Relaxed structures from a DFT study of interstitial O near the interface of amorphous Al2O3 on amorphous InGa3Zn2O8

They can include metastable forms and reference structures, such as a clean host or a free molecule. Learned potentials proposed many of the starting structures, and made any amorphous part.

A periodic cell (Al52Ga30In10O159Zn20, charge +2), relaxed in r2SCAN:
271
Lattice="11 0 0 0 11 0 0 0 25.3497" pbc="T T T"
Ga 8.341 3.88 0.226
O 7.843 9.378 0.231
O 0.268 9.906 0.293
In 2.514 3.903 0.394
Zn 7.51 0.322 0.702
Zn 3.59 0.683 0.676
O 5.594 7.183 0.737
Ga 9.564 9.105 0.924
Ga 5.531 5.228 0.967
Ga 3.397 7.321 1.021
O 5.769 3.196 1.207
O 3.667 5.455 1.172
O 8.892 5.457 1.17
In 10.916 6.187 1.193
O 1.479 7.712 1.236
O 8.99 2.827 1.618
O 2.944 2.3 1.662
Zn 10.938 2.887 1.675
O 3.284 10.107 1.728
O 0.347 0.999 1.769
Zn 1.431 9.736 1.9
O 8.967 10.554 2.14
O 6.258 0.359 2.199
O 9.844 7.791 2.321
O 0.703 4.521 2.357
Ga 6.033 2.107 2.622
O 5.987 5.501 2.813
Zn 8.263 6.396 2.775
O 3.899 7.808 2.79
O 7.237 7.991 3.118
Ga 10.254 0.408 3.156
Zn 8.706 3.693 3.272
Ga 5.597 7.28 3.337
Ga 2.787 2.001 3.437
Ga 3.843 9.861 3.447
In 7.272 10.01 3.469
O 0.361 9.865 3.604
O 4.61 2.525 3.844
O 7.266 2.5 3.94
Zn 4.72 4.562 3.881
Ga 10.665 8.138 3.928
O 2.862 0.344 4.131
Ga 1.245 4.776 4.084
O 0.864 6.739 4.151
O 9.974 1.88 4.3
Zn 2.779 7.136 4.329
O 8.697 5.25 4.351
O 5.406 9.747 4.397
O 1.723 2.93 4.585
O 3.056 5.205 4.66
O 8.642 10.705 4.92
O 2.94 8.912 5.047
Zn 1.604 10.351 5.129
Ga 8.264 1.547 5.21
O 5.135 7.2 5.168
Ga 5.396 2.402 5.555
O 5.787 4.218 5.621
O 9.984 8.041 5.625
O 0.474 4.654 5.848
Zn 10.695 2.843 5.88
Ga 4.611 8.845 5.973
O 6.611 1.14 6.088
In 7.703 4.897 6.164
Zn 10.984 6.448 6.24
Zn 4.755 5.853 6.422
O 8.703 2.928 6.516
In 2.418 3.84 6.554
O 3.981 2.382 6.749
In 9.123 9.62 6.694
O 0.59 10.324 6.71
O 4.542 10.427 7.01
O 7.111 9.17 7.23
Ga 6.319 10.812 7.39
O 0.933 2.455 7.456
O 9.28 5.783 7.467
O 1.269 7.096 7.528
O 6.343 5.93 7.605
O 3.589 5.1 7.743
Zn 1.565 0.615 7.753
O 4.252 8.011 7.78
Ga 0.864 8.81 7.817
O 8.84 6.957 7.897
O 8.867 0.314 8.007
Ga 4.451 1.897 8.457
In 8.06 2.212 8.517
O 10.153 9.079 8.592
O 6.142 1.173 8.697
Zn 2.882 6.724 8.69
Ga 3.901 9.752 8.698
In 6.225 7.785 8.752
O 3.163 0.713 8.905
Ga 5.494 4.809 8.971
O 2.086 9.468 8.958
O 7.193 4.017 9.151
Ga 0.4 2.703 9.255
O 9.676 3.167 9.589
O 4.529 3.292 9.643
O 5.543 9.676 9.619
O 0.281 0.835 9.706
Ga 9.647 10.825 9.697
O 1.649 3.926 9.831
O 4.937 6.287 9.938
Ga 9.56 7.857 9.893
Zn 8.734 4.923 9.959
O 7.807 7.263 10.045
O 10.197 6.203 10.321
Zn 1.944 0.023 10.378
O 8.262 0.922 10.524
Zn 6.348 0.205 10.569
O 2.302 6.902 10.694
Ga 3.123 3.314 10.831
O 9.774 9.417 11.021
In 0.855 5.377 11.219
O 3.064 9.799 11.321
O 2.475 1.725 11.508
In 9.227 2.431 11.712
Ga 4.286 6.432 11.688
Zn 7.7 6.412 11.879
Ga 2.2 8.348 11.948
O 5.338 1.056 12.005
O 8.245 4.532 12.021
O 3.513 4.675 12.025
O 10.984 3.525 12.058
O 5.949 7.048 12.361
Zn 3.74 0.152 12.534
Ga 1.119 1.499 12.8
O 10.345 0.983 12.85
Ga 9.831 9.111 12.863
O 3.443 7.485 13.035
O 8.431 7.882 13.023
O 0.616 8.326 12.986
O 0.713 5.637 13.3
Ga 6.196 1.891 13.364
O 2.021 0.016 13.49
O 8.053 2.131 13.545
Ga 6.661 8.334 13.54
O 6.028 3.716 13.57
Al 7.86 4.121 13.746
Al 0.167 4.054 13.829
Zn 4.151 4.178 13.752
O 6.519 10.124 13.76
O 1.378 2.772 14.033
Al 0.74 7.066 14.278
O 9.716 10.012 14.466
Ga 9.484 0.919 14.614
O 9.538 4.03 14.551
O 7.512 5.635 14.722
Al 3.751 7.519 14.853
O 4.223 5.725 15.012
O 5.53 1.42 15.084
O 5.785 7.646 15.091
O 3.419 9.322 15.11
Al 2.054 10.477 15.144
O 2.104 6.831 15.314
O 10.357 7.288 15.309
Al 6.473 10.899 15.315
O 3.32 3.455 15.494
Al 5.905 5.812 15.597
Al 8.789 6.514 15.688
Al 1.519 2.518 15.811
O 8.075 0.416 15.893
O 10.574 1.916 15.882
O 0.838 4.299 15.852
Al 2.551 5.143 15.852
O 2.344 0.961 16.041
Al 9.997 8.991 15.965
O 0.729 9.662 16.039
O 8.31 8.229 16.096
Al 4.821 2.73 16.157
Al 9.868 3.594 16.358
O 5.876 4.144 16.436
O 5.786 9.835 16.518
Al 6.643 8.24 16.728
Al 4.123 9.379 16.749
O 9.049 5.208 16.898
O 8.174 2.896 16.951
O 4.112 7.661 17.015
O 6.746 6.39 17.153
Al 7.385 4.442 17.341
Al 8.054 1.239 17.471
O 2.651 5.307 17.602
O 4.4 1.974 17.653
O 2.978 10.216 17.67
O 1.636 2.585 17.759
Al 1.224 9.643 17.772
Al 2.775 1.05 17.911
Al 2.94 6.982 18.139
O 10.272 9.132 18.095
O 10.417 3.498 18.185
O 1.486 7.976 18.244
O 6.626 0.644 18.325
Al 1.281 4.345 18.345
O 9.449 0.83 18.479
Al 0.012 1.822 18.521
O 6.931 8.559 18.458
O 0.99 0.232 18.577
O 0.217 5.749 18.612
Al 7.335 6.852 18.915
Al 10.836 7.46 18.942
Al 9.55 5.072 18.951
O 7.598 4.805 19.067
O 9.086 6.885 19.079
Al 5.227 1.591 19.204
Al 9.539 10.259 19.339
Al 6.47 10.094 19.361
O 3.491 0.973 19.666
O 4.828 9.368 19.677
O 3.551 6.811 19.771
O 6.052 2.937 20.131
O 1.974 4.251 20.068
O 6.054 6.466 20.088
O 0.553 1.915 20.241
O 8.041 10.081 20.231
Al 1.073 0.168 20.47
Al 6.236 4.723 20.517
O 5.8 0.483 20.619
Al 4.979 7.834 20.641
O 2.206 9.767 20.601
O 9.855 4.712 20.678
O 0.263 7.516 20.679
Al 3.883 10.518 20.675
Al 3.026 5.504 20.808
O 10.531 10.322 20.765
Al 1.391 3.038 21.245
O 4.454 4.625 21.396
Al 6.652 1.837 21.48
Al 0.111 5.826 21.54
Al 1.816 8.183 21.542
O 6.327 8.585 21.647
O 1.869 6.274 21.898
O 3.671 8.184 21.902
Al 7.693 9.588 21.902
O 8.331 2.351 21.977
O 7.262 4.892 22.031
Al 8.938 4.207 22.143
O 1.084 0.422 22.271
O 2.767 2.454 22.254
O 0.501 4.001 22.392
O 4 10.94 22.491
Al 10.709 10.194 22.592
Al 4.21 3.399 22.655
O 9.181 9.07 22.722
O 5.701 2.464 22.846
O 9.859 6.048 22.775
O 7.186 0.106 22.864
Al 2.559 0.829 23.046
O 0.9 8.845 23.047
Al 8.52 1.367 23.47
Al 6.65 5.771 23.451
O 5.072 6.403 23.457
Al 9.309 7.487 23.547
Al 4.267 7.922 23.511
Al 5.456 10.815 23.537
O 10.023 0.486 23.885
O 9.312 3.777 23.943
Al 0.076 3.975 24.064
O 7.644 7.12 24.05
O 5.442 9.15 24.159
O 4.099 3.502 24.416
O 2.144 0.556 24.703
O 2.933 8.011 24.664
Al 5.752 2.614 24.766
O 6.678 4.578 24.826
Al 1.114 8.403 24.797
O 5.177 0.876 24.918
O 7.58 1.935 24.878
O 0.957 5.174 24.997
O 10.324 7.716 24.993
O 0.557 2.61 25.083
Al 6.636 8.196 25.079
Al 0.434 0.764 25.233

A periodic cell (Al52Ga30In10O159Zn20, charge +2), relaxed in r2SCAN:
271
Lattice="11 0 0 0 11 0 0 0 25.3497" pbc="T T T"
Ga 8.349 3.883 0.229
O 7.844 9.387 0.227
O 0.272 9.916 0.278
In 2.522 3.91 0.387
Zn 7.507 0.329 0.705
Zn 3.6 0.703 0.677
O 5.619 7.183 0.759
Ga 9.568 9.119 0.91
Ga 5.539 5.229 0.975
Ga 3.383 7.324 1.025
O 5.769 3.197 1.208
O 3.672 5.462 1.165
O 8.893 5.458 1.185
In 10.914 6.195 1.186
O 1.475 7.726 1.238
O 9.011 2.83 1.612
O 0.353 1.011 1.748
O 2.941 2.313 1.665
Zn 10.959 2.902 1.66
O 3.301 10.122 1.725
Zn 1.445 9.786 1.877
O 8.975 10.561 2.137
O 6.268 0.369 2.21
O 9.845 7.802 2.298
O 0.702 4.538 2.362
Ga 6.039 2.119 2.63
O 5.989 5.494 2.824
Zn 8.275 6.392 2.8
O 3.897 7.812 2.784
Ga 10.257 0.439 3.14
O 7.248 7.986 3.128
Zn 8.747 3.681 3.282
Ga 5.6 7.283 3.31
Ga 2.789 2.011 3.442
Ga 3.847 9.869 3.448
In 7.283 10.007 3.47
O 0.386 9.909 3.581
O 4.612 2.53 3.85
O 7.276 2.522 3.937
Zn 4.728 4.568 3.909
Ga 10.688 8.187 3.876
O 2.874 0.354 4.136
Ga 1.246 4.774 4.092
O 0.865 6.762 4.157
O 9.971 1.907 4.286
Zn 2.794 7.136 4.338
O 8.719 5.24 4.379
O 5.414 9.74 4.392
O 1.722 2.935 4.59
O 3.053 5.207 4.673
O 8.644 10.722 4.918
O 2.945 8.92 5.039
O 5.122 7.193 5.146
Zn 1.611 10.36 5.133
Ga 8.25 1.545 5.201
O 9.98 8.119 5.544
Ga 5.362 2.385 5.574
O 5.777 4.197 5.65
Zn 10.674 2.88 5.89
O 0.47 4.686 5.852
Ga 4.617 8.836 5.964
O 6.589 1.121 6.072
In 7.708 4.85 6.163
Zn 0.022 6.538 6.157
Zn 4.797 5.875 6.438
O 8.693 2.873 6.523
In 2.411 3.865 6.568
In 9.135 9.629 6.688
O 0.614 10.323 6.729
O 3.944 2.367 6.76
O 4.542 10.408 7.011
O 7.126 9.148 7.227
O 1.372 7.115 7.44
Ga 6.322 10.79 7.377
O 0.914 2.483 7.464
O 6.41 5.94 7.596
Zn 1.546 0.65 7.747
O 9.655 6.509 7.679
O 3.639 5.097 7.753
O 9.129 5.308 7.818
O 4.283 7.991 7.77
Ga 0.883 8.8 7.826
O 8.867 0.282 8.036
Ga 4.432 1.866 8.463
In 8.037 2.183 8.54
O 10.146 8.979 8.544
O 6.123 1.137 8.693
Zn 2.92 6.732 8.712
Ga 3.901 9.734 8.699
In 6.241 7.782 8.785
O 3.143 0.669 8.892
Ga 5.466 4.786 8.955
O 2.102 9.386 9.006
O 7.118 3.947 9.182
Ga 0.375 2.704 9.27
O 9.648 3.142 9.618
O 4.492 3.264 9.639
O 5.531 9.654 9.637
O 0.278 0.819 9.691
Ga 9.628 10.832 9.73
O 1.634 3.924 9.828
Zn 8.691 4.961 9.882
O 4.936 6.276 9.928
O 7.865 7.196 9.95
Ga 9.589 7.836 9.911
O 10.192 6.208 10.446
Zn 1.93 10.994 10.377
O 8.239 0.913 10.545
Zn 6.329 0.191 10.586
O 2.312 6.888 10.691
Ga 3.103 3.302 10.833
O 9.8 9.415 11.005
In 0.871 5.366 11.243
O 3.059 9.801 11.344
O 2.453 1.714 11.498
In 9.199 2.465 11.717
Ga 4.314 6.417 11.696
Zn 7.742 6.415 11.839
Ga 2.211 8.331 11.944
O 5.321 1.057 12.015
O 8.234 4.512 12.024
O 3.51 4.666 12.022
O 0.002 3.504 12.07
O 5.975 7.025 12.35
Zn 3.714 0.168 12.547
O 10.319 0.99 12.839
Ga 1.09 1.518 12.79
Ga 9.843 9.106 12.858
O 3.456 7.473 13.032
O 8.441 7.885 13.002
O 0.625 8.316 12.986
O 0.733 5.623 13.322
Ga 6.186 1.895 13.367
O 1.991 0.03 13.491
Ga 6.666 8.315 13.527
O 8.041 2.134 13.56
O 6.016 3.718 13.584
Al 7.852 4.125 13.749
Al 0.169 4.047 13.84
Zn 4.136 4.173 13.754
O 6.525 10.108 13.754
O 1.381 2.767 14.044
Al 0.744 7.063 14.283
O 9.722 10.01 14.459
Ga 9.476 0.919 14.606
O 9.538 4.032 14.556
O 7.512 5.633 14.731
Al 3.754 7.518 14.851
O 4.22 5.721 15.015
O 5.527 1.412 15.086
O 5.784 7.64 15.086
O 3.411 9.324 15.102
Al 2.042 10.478 15.137
O 2.108 6.835 15.322
O 10.358 7.285 15.31
Al 6.475 10.891 15.304
O 3.319 3.451 15.501
Al 5.903 5.808 15.597
Al 8.791 6.509 15.691
Al 1.521 2.512 15.818
O 8.075 0.408 15.891
O 10.57 1.912 15.881
O 0.839 4.294 15.871
Al 2.553 5.143 15.855
O 2.345 0.953 16.047
Al 9.995 8.99 15.957
O 0.725 9.66 16.042
O 8.309 8.225 16.095
Al 4.823 2.725 16.157
Al 9.867 3.589 16.36
O 5.875 4.141 16.441
O 5.785 9.834 16.512
Al 6.638 8.238 16.722
Al 4.121 9.383 16.738
O 9.05 5.206 16.905
O 8.173 2.893 16.953
O 4.116 7.666 17.013
O 6.744 6.388 17.155
Al 7.383 4.44 17.342
Al 8.056 1.234 17.466
O 2.654 5.309 17.605
O 4.401 1.97 17.654
O 2.982 10.211 17.678
O 1.637 2.579 17.764
Al 1.224 9.64 17.772
Al 2.778 1.045 17.913
Al 2.944 6.986 18.135
O 10.273 9.129 18.101
O 10.417 3.495 18.188
O 1.488 7.974 18.245
O 6.628 0.644 18.326
Al 1.281 4.343 18.335
O 9.45 0.827 18.48
Al 0.013 1.819 18.523
O 6.932 8.561 18.453
O 0.992 0.229 18.58
O 0.217 5.748 18.617
Al 9.549 5.069 18.949
Al 7.335 6.853 18.911
Al 10.836 7.461 18.939
O 7.596 4.804 19.069
O 9.086 6.884 19.081
Al 5.229 1.592 19.204
Al 9.541 10.257 19.34
Al 6.474 10.095 19.355
O 3.493 0.973 19.669
O 4.836 9.369 19.686
O 3.556 6.815 19.768
O 6.051 2.939 20.132
O 1.977 4.251 20.061
O 6.059 6.47 20.091
O 0.555 1.913 20.244
O 8.042 10.076 20.232
Al 1.078 0.167 20.471
Al 6.239 4.725 20.515
O 5.804 0.486 20.62
Al 4.981 7.833 20.644
O 2.213 9.766 20.604
O 9.852 4.711 20.678
O 0.263 7.516 20.678
Al 3.89 10.52 20.678
Al 3.029 5.504 20.798
O 10.535 10.322 20.766
Al 1.397 3.039 21.24
O 4.456 4.631 21.396
Al 6.652 1.84 21.479
Al 0.112 5.822 21.534
Al 1.821 8.184 21.541
O 6.327 8.583 21.659
O 1.871 6.276 21.887
O 3.675 8.18 21.907
Al 7.694 9.589 21.903
O 8.332 2.353 21.977
O 7.262 4.894 22.033
Al 8.935 4.206 22.142
O 1.091 0.421 22.273
O 2.773 2.455 22.251
O 0.511 4.008 22.386
O 4.007 10.939 22.494
Al 10.713 10.194 22.59
Al 4.215 3.401 22.652
O 9.185 9.073 22.721
O 5.705 2.467 22.846
O 9.866 6.049 22.774
O 7.189 0.105 22.867
Al 2.566 0.831 23.045
O 0.905 8.845 23.043
Al 8.52 1.366 23.469
Al 6.654 5.771 23.456
O 5.077 6.404 23.474
Al 9.314 7.488 23.541
Al 4.271 7.923 23.516
Al 5.461 10.813 23.542
O 10.027 0.493 23.879
O 9.316 3.786 23.942
Al 0.081 3.989 24.056
O 7.651 7.121 24.051
O 5.445 9.149 24.167
O 4.104 3.503 24.414
O 2.154 0.565 24.703
O 2.935 8.013 24.666
Al 5.759 2.62 24.766
O 6.684 4.577 24.829
Al 1.115 8.408 24.794
O 5.188 0.879 24.92
O 7.587 1.94 24.878
O 0.961 5.184 24.995
O 10.328 7.722 24.985
O 0.569 2.621 25.067
Al 6.643 8.195 25.083
Al 0.438 0.776 25.216

A periodic cell (Al52Ga30In10O159Zn20, charge +2), relaxed in r2SCAN:
271
Lattice="11 0 0 0 11 0 0 0 25.3497" pbc="T T T"
Ga 8.392 3.748 0.149
O 7.867 9.372 0.242
O 0.278 9.868 0.256
In 2.58 3.913 0.399
Zn 7.566 0.332 0.735
Zn 3.618 0.705 0.699
Ga 9.59 9.069 0.902
Ga 5.633 5.207 0.994
O 5.95 7.125 0.991
Ga 3.265 7.279 1.071
O 5.824 3.19 1.231
O 8.923 5.287 1.207
O 3.754 5.474 1.159
In 10.918 6.131 1.201
O 1.429 7.694 1.234
O 9.142 2.639 1.468
Zn 0.105 2.817 1.623
O 0.455 0.919 1.717
O 2.983 2.331 1.712
O 3.308 10.15 1.788
Zn 1.458 9.761 1.866
O 9.007 10.495 2.155
O 6.391 0.457 2.295
O 9.848 7.75 2.303
O 0.734 4.475 2.369
Ga 6.129 2.201 2.709
Zn 8.278 6.434 2.678
O 3.903 7.797 2.761
O 6.011 5.415 2.907
Zn 8.938 3.704 2.981
Ga 10.339 0.349 3.079
Ga 5.625 7.251 3.19
O 7.294 7.928 3.364
Ga 2.817 2.037 3.49
Ga 3.834 9.905 3.509
In 7.293 9.965 3.477
O 0.395 9.807 3.587
O 4.67 2.574 3.922
Ga 10.709 8.064 3.924
O 7.438 2.693 3.961
Zn 4.68 4.616 3.959
O 0.976 6.736 3.998
Ga 1.202 4.837 4.118
O 9.034 5.22 4.104
O 2.857 0.391 4.203
O 10.056 1.754 4.252
Zn 2.852 7.14 4.401
O 5.416 9.794 4.427
O 1.708 2.958 4.61
O 3.049 5.179 4.791
O 8.57 10.66 4.99
Ga 8.331 1.5 5.141
O 5.03 7.203 5.112
O 2.948 8.949 5.066
Zn 1.57 10.347 5.136
O 10.028 8.023 5.619
Ga 5.363 2.477 5.662
O 5.897 4.274 5.749
In 7.941 4.542 5.661
Zn 10.873 2.745 5.757
O 0.451 4.68 5.888
Ga 4.635 8.858 5.982
O 6.626 1.234 6.079
O 8.852 2.782 6.469
Zn 4.974 5.918 6.473
Zn 10.741 6.382 6.451
In 2.415 3.972 6.606
In 9.062 9.562 6.723
O 0.53 10.29 6.71
O 3.943 2.475 6.814
O 7.811 6.701 6.804
O 4.508 10.453 7.02
O 8.904 5.702 7.271
O 7.041 9.239 7.319
Ga 6.285 10.883 7.336
O 0.957 2.494 7.463
O 6.644 6.456 7.516
O 1.323 7.004 7.454
Ga 0.825 8.715 7.748
Zn 1.412 0.612 7.765
O 3.808 5.135 7.807
O 4.271 8.034 7.836
O 8.814 0.288 8.097
O 10.076 8.765 8.419
Ga 4.341 1.854 8.494
In 7.981 2.266 8.458
O 6.069 1.201 8.685
Zn 2.879 6.788 8.702
Ga 3.807 9.789 8.695
O 3.049 0.668 8.886
O 6.977 4.108 8.861
O 1.996 9.404 8.942
In 6.16 7.967 9.012
Ga 5.246 4.679 9.102
Ga 0.287 2.796 9.208
Zn 8.626 5.221 9.317
O 9.556 3.337 9.468
O 0.177 0.921 9.69
Ga 9.509 0.007 9.814
O 4.396 3.169 9.774
O 1.589 3.965 9.807
O 5.389 9.766 9.756
O 4.976 6.273 9.964
O 7.849 7.177 9.951
Ga 9.543 7.915 9.95
O 10.219 6.237 10.133
Zn 1.804 0.012 10.36
Zn 6.238 0.336 10.6
O 8.142 1.11 10.551
O 2.315 6.889 10.693
Ga 2.957 3.297 10.917
O 9.735 9.512 10.963
In 0.763 5.422 11.193
O 2.95 9.83 11.308
O 2.346 1.685 11.509
In 9.128 2.642 11.699
Ga 4.262 6.429 11.724
Zn 7.685 6.351 11.82
Ga 2.169 8.344 11.939
O 10.955 3.579 12.032
O 3.482 4.672 12.039
O 5.237 1.093 12.069
O 8.142 4.513 12.094
O 5.939 7.062 12.323
Zn 3.634 0.166 12.538
O 10.226 1.043 12.779
Ga 1.009 1.469 12.818
Ga 9.793 9.142 12.85
O 8.408 7.908 12.918
O 0.555 8.317 12.931
O 3.418 7.511 13.037
O 0.683 5.659 13.278
Ga 6.144 1.9 13.417
Ga 6.646 8.322 13.525
O 1.92 10.993 13.504
O 7.996 2.145 13.594
O 5.968 3.719 13.645
Al 0.149 4.076 13.835
Al 7.802 4.127 13.811
Zn 4.097 4.175 13.773
O 6.518 10.117 13.767
O 1.352 2.771 14.001
Al 0.701 7.082 14.262
O 9.703 10.043 14.441
Ga 9.409 0.958 14.58
O 9.512 4.045 14.552
O 7.479 5.652 14.753
Al 3.724 7.533 14.865
O 4.189 5.737 15.017
O 5.498 1.407 15.126
O 5.763 7.651 15.087
O 3.395 9.337 15.109
Al 2.02 10.48 15.164
O 2.067 6.848 15.297
O 10.317 7.305 15.288
Al 6.454 10.889 15.326
O 3.288 3.458 15.502
Al 5.869 5.823 15.621
Al 8.763 6.519 15.714
O 10.544 1.925 15.84
Al 1.495 2.526 15.794
O 0.816 4.31 15.806
Al 2.516 5.161 15.849
O 8.058 0.402 15.903
O 2.32 0.971 16.037
Al 9.966 9.012 15.95
O 0.695 9.662 16.043
O 8.285 8.246 16.084
Al 4.793 2.739 16.176
Al 9.844 3.59 16.356
O 5.843 4.158 16.468
O 5.763 9.832 16.529
Al 6.625 8.246 16.735
Al 4.1 9.382 16.753
O 8.146 2.893 16.938
O 9.032 5.205 16.905
O 4.085 7.661 17.004
O 6.736 6.402 17.164
Al 7.367 4.441 17.354
Al 8.043 1.237 17.475
O 2.635 5.313 17.594
O 4.37 1.978 17.669
O 2.947 10.217 17.662
O 1.613 2.592 17.753
Al 1.191 9.635 17.779
Al 2.749 1.047 17.914
O 10.264 9.133 18.112
O 10.394 3.486 18.179
Al 2.931 6.983 18.153
O 1.475 7.971 18.243
O 6.613 0.649 18.331
Al 1.293 4.345 18.369
O 9.44 0.832 18.487
Al 0.001 1.825 18.546
O 6.937 8.567 18.46
O 0.983 0.234 18.582
O 0.216 5.734 18.616
Al 7.338 6.861 18.924
Al 9.551 5.063 18.953
Al 10.837 7.447 18.967
O 7.593 4.793 19.077
O 9.084 6.873 19.083
Al 5.208 1.589 19.21
Al 6.471 10.096 19.369
Al 9.535 10.26 19.353
O 3.474 0.959 19.678
O 4.837 9.361 19.689
O 3.55 6.811 19.779
O 6.024 2.943 20.139
O 2.027 4.237 20.066
O 6.058 6.465 20.095
O 8.039 10.077 20.245
O 0.577 1.909 20.253
Al 1.099 0.155 20.477
Al 6.245 4.726 20.524
O 5.793 0.486 20.623
O 2.228 9.744 20.619
O 9.877 4.683 20.673
O 0.275 7.503 20.688
Al 5.002 7.841 20.668
Al 3.901 10.507 20.687
Al 3.045 5.51 20.835
O 10.544 10.333 20.767
Al 1.445 3.022 21.24
Al 6.643 1.839 21.471
O 4.479 4.657 21.455
Al 0.142 5.816 21.526
Al 1.833 8.139 21.538
O 6.327 8.55 21.705
O 1.888 6.247 21.931
O 3.694 8.127 21.94
Al 7.694 9.544 21.908
O 8.327 2.321 21.959
O 7.274 4.883 22.039
Al 8.957 4.195 22.13
O 1.117 0.398 22.285
O 2.811 2.423 22.256
O 0.566 3.992 22.377
O 4.042 10.897 22.515
Al 10.728 10.16 22.575
Al 4.235 3.388 22.669
O 9.203 9.039 22.71
O 9.885 6.003 22.77
O 7.198 0.053 22.891
O 5.719 2.45 22.857
Al 2.602 0.795 23.049
O 0.915 8.814 23.044
Al 8.527 1.312 23.434
Al 6.672 5.745 23.477
Al 9.339 7.452 23.52
Al 4.286 7.892 23.554
Al 5.484 10.755 23.584
O 5.115 6.396 23.697
O 10.042 0.457 23.865
O 9.376 3.722 23.899
Al 0.136 3.944 24.039
O 7.69 7.086 24.054
O 5.442 9.107 24.263
O 4.131 3.466 24.435
O 2.2 0.504 24.709
O 2.938 7.988 24.706
O 7.603 1.91 24.849
Al 5.783 2.591 24.77
O 6.732 4.514 24.817
Al 1.107 8.368 24.78
O 5.219 0.851 24.952
O 0.641 2.567 25.033
O 0.992 5.139 25.015
O 10.331 7.661 24.987
Al 6.69 8.144 25.103
Al 0.472 0.721 25.17
